| Formula | Symmetry | Case | Theory | Remark | Result |
|---|---|---|---|---|---|
| alpha-Al$_{2}$O$_{3}$ | - | C$_\text{O}$-V$_\text{O}$, charge +2, atom: O with 1 C at 1.75 Å and 4 Al at 1.85 to 2.24 Å, 1.7 Å from the defect | r2SCAN | - | Bader charge of O (ground state) -1.44 e; change in the Bader charge of O (from the perfect crystal) 0.23 e |
| the reaction SiF3CH3* → SiF2CH3* + F* on Si-terminated TaSi2(10-12) | - | - | harmonic transition-state theory on optB88-vdW//rev-vdW-DF2 | the same calculation in rev-vdW-DF2 missed its lab check on barriers | log10 of the forward rate constant in s⁻¹ (200 °C) 2.7; log10 of the forward rate constant in s⁻¹ (300 °C) 4.3; log10 of the forward rate constant in s⁻¹ (400 °C) 5.4; log10 of the backward rate constant in s⁻¹ (300 °C, per site at unit coverages) 5.1; log10 of the reaction probability per collision from the gas (300 °C) -7.9 |
| zinc indium gallium oxide ZnInGaO$_{4}$ | No. 160 | Ge$_\text{Zn}$ center, ordered approximant, net defect charge +2 e, 1×10²⁶ defects/m³, e-ph scattering omitted | r²SCAN + T-matrix and Boltzmann transport | this method missed its lab check on dopants that give free carriers; the defect's scattering is probably a little low; the real, disordered material conducts heat much less well | mean phonon-defect scattering rate (0.5 THz) 0.029 ns⁻¹; mean phonon-defect scattering rate (1 THz) 0.53 ns⁻¹; mean phonon-defect scattering rate (1.5 THz) 3.7 ns⁻¹; mean phonon-defect scattering rate (2 THz) 28 ns⁻¹; mean phonon-defect scattering rate (3 THz) 42 ns⁻¹; mean phonon-defect scattering rate (4 THz) 61 ns⁻¹ |
| Mo(111) surface under thermal ALD of Mo with MoO$_{2}$Cl$_{2}$, O$_{2}$ and H$_{2}$ supplied in turn | - | doses: 10 Pa for 2 s then 100 Pa for 10 s then 100 Pa for 10 s, with 5 s purges | a mean-field microkinetic model on RPBE//rev-vdW-DF2 (worse than guessing on published processes) | this model missed its lab check; saturation is unsure, as dense layers rebuild the surface; no growth of Mo, with solid Mo4O11 favoured; that may be false, as this functional puts deposition too far uphill; the outcome rests on a by-product's vapour pressure, which is very unsure | net Mo growth per cycle (300 °C) -0.055 atoms/nm² |
| monoclinic (P21/c) HfO2 with Y on 6.25% of the cation sites and Nb on 6.25% of the cation sites | - | clamped to the polar phase's (001) plane at 0% biaxial strain, in its own lowest orientation, one quasi-random Hf28Y2Nb2O64 cell | r²SCAN+rVV10 | - | mean Bader charge of Y 2.23 e; mean Bader charge of Hf 2.72 e; mean Bader charge of Nb 2.88 e; mean Bader charge of O -1.35 e |
| N at the coincidence interface between Ru(0001) and bcc Ta(110) | - | one solute per 0.76 nm² of interface, lattice-matched at 6:5 surface cells with a 19.5° twist, mismatch strain of 0.2% and -1.8% taken up by Ta | r2SCAN | not checked against measurements; an idealized interface, with no sites tried inside the Ta | segregation energy from an interstitial site in bulk Ru (negative if bound) (most stable site) -3.80 eV |
| amorphous In-Ga-Zn oxide (In:Ga:Zn = 10:1:1) | - | In atom (neighbours O at 2.08, 2.11, 2.11, 2.24, 2.29 and 2.52 Å; nearest metal Ga at 3.18 Å; 2.52 Å from the defect) at interstitial H (charge +1; as a hydroxyl; nearest metals In at 2.5 Å, In at 2.6 Å, In at 2.7 Å, In at 2.9 Å and In at 3.1 Å) | HSE06 ΔSCF on r²SCAN geometries | not checked against measurements; a learned potential made the glass; includes a lasting rearrangement of the glass; without the cell's charged background, about 0.2 eV higher per unit of positive charge | core-level In 3d binding-energy shift (relative to its element's mean in the defect-free film) 0.29 eV |
| zinc-blende BN | - | H$_\text{N}$ center, q = -2, H relaxed off-site to a vacancy–interstitial-like geometry, no electron–phonon scattering, defect density 1e20 cm⁻³ | PBEsol (partly with r²SCAN force constants) + T-matrix and Boltzmann transport | the same calculation in r2SCAN missed its lab check on dopants that give free carriers; from a small supercell, whose images affect the defect strongly; rough, as a distortion around the defect is nearly unstable | mean phonon-defect scattering rate from the mass change alone (3 THz) 0.024 ns⁻¹; mean phonon-defect scattering rate from the mass change alone (4 THz) 0.074 ns⁻¹; mean phonon-defect scattering rate from the mass change alone (6 THz) 0.36 ns⁻¹; mean phonon-defect scattering rate from the mass change alone (8 THz) 1.1 ns⁻¹; mean phonon-defect scattering rate from the mass change alone (12 THz) 4.9 ns⁻¹; mean phonon-defect scattering rate from the mass change alone (16 THz) 18 ns⁻¹ |
| a-Si:H with 10 at.% H (H$_{12}$Si$_{108}$ model) | - | one NH3 molecule, TS geometry at one supercell's bottleneck, centred 1.01 Å from the nearest atom of the empty host, with a closest N–Si contact of 1.89 Å | r²SCAN+rVV10 | a learned potential made the glass; bonds of the glass change; for the intact gas, which may also react with the glass; the gas only turns or shifts at the saddle; the barrier is only a lower bound for its path; a lower path may be missing; the top is approximate, as no saddle converged | harmonic wavenumber of the guest with the glass held still (highest mode) 3360 cm-1; harmonic wavenumber of the guest with the glass held still (2nd highest mode) 3270 cm-1; harmonic wavenumber of the guest with the glass held still (3rd highest mode) 3030 cm-1; harmonic wavenumber of the guest with the glass held still (4th highest mode) 1550 cm-1; harmonic wavenumber of the guest with the glass held still (5th highest mode) 1520 cm-1; harmonic wavenumber of the guest with the glass held still (6th highest mode) 1320 cm-1 |
| the reaction cyclo[C(CCH)CCHCHCH]* → cyclo[C(CCH)CCCHCH]* + H* on Ir(211) | - | - | RPBE//rev-vdW-DF2 | not checked against measurements | reaction energy (each species adsorbed separately) -0.04 eV |
| gaseous AlEt3(AsH3) | - | - | PBE0-D3(BJ) | - | Al-C distance (centre to ligand) 1.981 Å; Al-As distance (centre to ligand) 2.714 Å; intrinsic atomic orbital charge on the central Al 0.92 e; Bader charge on the central Al 2.28 e |
| reaction Ti(CH3)2Cp2* → Ti(CH2)(CH3)Cp2* + H* on Si-terminated C54-TiSi2(111) | - | - | r²SCAN+rVV10//rev-vdW-DF2 | this method puts whole depositions too far uphill | reaction energy (each species adsorbed separately) -0.59 eV |
| titanium silicide TiSi | No. 62 | interstitial O diffusion | PBEsol on rescaled r²SCAN geometries | not checked against measurements | migration barrier for diffusion in three dimensions (without zero-point energy) 1.38 eV; migration barrier for diffusion in three dimensions (with zero-point energy from r2SCAN) 1.39 eV |
| reaction FeBr(CO)$_{3}$(g) + e⁻ → FeBr(CO)$_{2}$⁻(g) + CO⁺(g) + e⁻ | - | - | ωB97M-V//ωB97X-D3(BJ) | not checked against measurements; the double hybrid and the other functionals disagree; a ground state's spin is unsure; spin-contaminated | thermochemical threshold energy at 0 K 12.90 eV |
| (Al, Ta) co-doped monoclinic ZrO$_{2}$ (P21/c) with 6.25% Al and 6.25% Ta on the cation sites | - | film constrained in plane to the (001) net of the polar phase, biaxially strained by +2%, own lowest-energy orientation, alloy modeled by one Zr$_{28}$Al$_{2}$Ta$_{2}$O$_{64}$ SQS | LDA | not checked against measurements | shortest edge of the pseudocubic cell 5.065 Å; middle edge of the pseudocubic cell 5.076 Å; longest edge of the pseudocubic cell 5.312 Å |
| gas-phase reaction AlF3(NCMe) → AlF3 + MeCN | - | NCMe: acetonitrile | CCSD(T)//PBE0-D3(BJ) | - | bond dissociation enthalpy at 298 K 127.5 kJ/mol |
| Si(110), with one H on each top Si atom versus amorphous SiO2 with 4.1 OH per nm² | - | initial uptake of GeH4 with no inhibitor, 10 Pa precursor partial pressure | transition-state theory on ωB97M-V//r²SCAN+rVV10 (no better than guessing on published processes) | r2SCAN+rVV10 missed its lab check on sticking probabilities; first steps on ideal surfaces, not a film's selectivity; one patch of a glass that a learned potential made; the reference surface relaxed to a lower form; the slab has a lower form; this approach missed its lab check on selectivity; uptake on H-terminated Si(110) may be too high | log10 of the uptake rate on H-terminated Si(110) over that on SiO2 (400 °C) -7.6; log10 of the uptake rate on H-terminated Si(110) over that on SiO2 (500 °C) -6.5; log10 of the uptake rate on H-terminated Si(110) over that on SiO2 (600 °C) -5.6 |
| gaseous MnH(CO)5 | - | name: pentacarbonylhydridomanganese | ωB97M-V//ωB97X-D3(BJ) | - | change in the cation's energy on relaxing from the neutral's geometry -0.47 eV |
| 4H-SiC | P63mc | Cl on C's site, 4H polytype, hexagonal (h) C site, charge +3, no free-carrier scattering, averaged over directions | PBEsol (partly with r²SCAN force constants) + T-matrix and Boltzmann transport | the same calculation in r2SCAN missed its lab check on dopants that give free carriers; the defect's scattering is probably a little low; from a small supercell, whose images affect the defect strongly | lattice thermal conductivity at 300 K (1e17 defects/cm³) 424 W/(m K); lattice thermal conductivity at 300 K (1e18 defects/cm³) 416 W/(m K); lattice thermal conductivity at 300 K (1e19 defects/cm³) 359 W/(m K); lattice thermal conductivity at 300 K (1e20 defects/cm³) 213 W/(m K); lattice thermal conductivity at 300 K (1e21 defects/cm³) 95.8 W/(m K) |
| exchange reaction MoBr$_{4}$(g) + BH$_{3}$(g) → MoHBr$_{3}$(g) + BH$_{2}$Br(g) | - | - | collision-limit rate theory on ωB97M-V//ωB97X-D3(BJ) | not checked against measurements; no saddle was found, and the real rate may be far lower | log10 of an upper bound on the reaction probability per collision (100 °C, high-pressure limit) -1.6; log10 of an upper bound on the reaction probability per collision (200 °C, high-pressure limit) -0.9; log10 of an upper bound on the reaction probability per collision (300 °C, high-pressure limit) -0.5; log10 of an upper bound on the reaction probability per collision (400 °C, high-pressure limit) -0.3 |
| rutile TiO$_{2}$ codoped with 1 Sc_Ti and 1 Ta_Ti per 16 f.u. | - | lowest arrangement found, stress-free, space group Fmm2, the ideal rutile cell's axes a ≤ b | r²SCAN+rVV10 | this method missed its lab check; functionals disagree on how polar it is; the cell is polar, so this may be a frozen ferroelectric's response; its symmetry isn't settled; undoped rutile TiO2 comes out much too soft | soft-mode frequency along a 16 cm-1; soft-mode frequency along b 16 cm-1; soft-mode frequency along c 46 cm-1; soft-mode share of the ionic permittivity along a 0.56; soft-mode share of the ionic permittivity along b 0.56; soft-mode share of the ionic permittivity along c 0.79 |
| gaseous MoO2H2 | - | name: dihydridodioxomolybdenum | binary-encounter-Bethe (BEB) theory on Hartree-Fock orbitals with an ωB97M-V threshold | not checked against measurements; Hartree-Fock's electronic state may differ from DFT's | total electron-impact ionization cross section at 100 eV 7.09 Å²; total electron-impact ionization cross section at 200 eV 6.05 Å²; total electron-impact ionization cross section at 500 eV 3.77 Å²; total electron-impact ionization cross section at 1000 eV 2.34 Å² |
| H_ad on IrSi(011) (Si termination) | - | axes b < a < c, 1.3 H atoms/nm², most stable site | BEEF-vdW on rescaled rev-vdW-DF2 geometries | the same calculation in rev-vdW-DF2 missed its lab check on pure metals | adsorption energy (H taken from gaseous ½ H2, negative if exothermic) -0.24 eV |
| shorted MIM capacitor with a wurtzite Al$_{0.67}$Sc$_{0.33}$N(0001) dielectric and Pt(111) electrodes | - | 8 cation planes thick, ordered alloy with zigzag chains of the rarer cation, fcc Pt strained to fit the film, single domain, with 1 N added for each outermost cation at its top interface, polarized away from the top interface | PBEsol on r²SCAN+rVV10 geometries | not checked against measurements; an interface reacted | out-of-plane electric field in the film (negative if it opposes the polarization) -0.5 MV/cm |
| Ru single atom on defective free-standing 1H-WSe$_{2}$ monolayer with a seven-atom vacancy (1 W + its 6 Se neighbours) | - | adatom binding site, substrate supercell of 74 atoms | HSE06+rVV10 on r²SCAN+rVV10 geometries | - | highest filled level relative to the vacuum (on the atom's side) -5.51 eV; lowest empty level relative to the vacuum (on the atom's side) -4.76 eV |
| anatase-type TiO$_{2}$ containing 1 oxygen vacancy and 1 Ti-site Pb for every 8 formula units | - | most stable of the configurations considered, cell and ions relaxed without stress, Cm (No. 8), a ≤ b along the ideal anatase axes | LDA | the same calculation in r2SCAN+rVV10 missed its lab check; the anatase cell is partly reconstructed | soft-mode frequency along a 178 cm-1; soft-mode frequency along b 45 cm-1; soft-mode frequency along c 45 cm-1; soft-mode share of the ionic permittivity along a 0.17; soft-mode share of the ionic permittivity along b 0.20; soft-mode share of the ionic permittivity along c 0.12 |
| a-In–Ga–Zn–O with cation ratio In:Ga:Zn = 1:3:2 | - | O atom (neighbours Ga at 1.91 Å (which has 4 O), Ga at 1.95 Å (4 O), Zn at 2.01 Å (4 O), In at 2.29 Å (5 O); 2.62 Å from the defect) at an O vacancy (charge 0; the missing O was bonded to 2 In, 1 Ga and 1 Zn; nearest metals In at 1.4 Å, Ga at 1.6 Å, In at 2.5 Å, Zn at 2.6 Å and Ga at 3.7 Å) | r²SCAN with half a core hole | such values missed their lab check; a learned potential made the glass | shift of the onset of the O K-edge absorption (relative to the same atom without the defect) -0.60 eV; shift of the centroid of the O K-edge absorption (relative to the same atom without the defect) -0.23 eV |
| SiOCH model surface of methylated a-SiO$_{2}$ (2.8 Si-CH$_{3}$/nm², 1.4 OH/nm²) | - | reaction tBuCOOH → O2CtBu* + H* (by O-H scission, opening one of the surface's Si-O bonds; tBuCOOH = pivalic acid), in-plane cell area 1.45 nm² | ωB97M-V//r²SCAN+rVV10 | not checked against measurements; one patch of a glass that a learned potential made; the slab may have a lower form | reaction energy (from the separated reactants to the adsorbed products) -0.76 eV |
| N atom transfer from adsorbed CH$_{3}$N to the Si-terminated (112) surface of tetragonal MoSi$_{2}$, leaving CH$_{3}$* | - | - | optB88-vdW//rev-vdW-DF2 | not checked against measurements; the surface itself rearranges | reaction energy (each species adsorbed separately) -0.75 eV |
| Hf-substituted perovskite SrTiO$_{3}$ (1 Hf on Ti sites per 4 formula units) | - | (001) film coherently strained to LaNiO$_{3}$, space group P4, pseudocubic axes with a ≤ b | PBEsol | the same calculation in r2SCAN+rVV10 missed its lab check; for one orientation of the dopants; the cell is polar, so this may be a frozen ferroelectric's response; r2SCAN+rVV10 missed a lab check of how strain shifts anatase's soft mode; omits the quantum motion that keeps real SrTiO3 non-polar | soft-mode frequency along a 138 cm-1; soft-mode frequency along b 138 cm-1; soft-mode frequency along c 126 cm-1; soft-mode share of the ionic permittivity along a 0.13; soft-mode share of the ionic permittivity along b 0.13; soft-mode share of the ionic permittivity along c 0.37 |
| CaGaN | P4/nmm | r2SCAN structure | r²SCAN + SOC + Boltzmann transport with a constant relaxation time | the same calculation in r2SCAN missed its lab check on Hall coefficients for a constant mean free path; so anisotropic that a polycrystal's value can lie far from the mean | ordinary weak-field Hall coefficient at 295 K (negative if electron-like) (field along a) -10.5 ×10⁻¹⁰ m³/C; ordinary weak-field Hall coefficient at 295 K (negative if electron-like) (field along c) -0.463 ×10⁻¹⁰ m³/C; ordinary weak-field Hall coefficient at 295 K (negative if electron-like) (averaged over directions) -7.18 ×10⁻¹⁰ m³/C |
| clean (110) facet of W | - | bis(ethylbenzene)molybdenum adsorbed on a full inhibitor layer of 3-hexyne (bound by hexyne → C6H9* + ½ H2; 3.4 per nm²), less one molecule per cell,, in-plane cell area 1.48 nm² | r²SCAN+rVV10 | not checked against measurements; a structure isn't fully relaxed | molecular adsorption energy (negative if bound) -1.06 eV |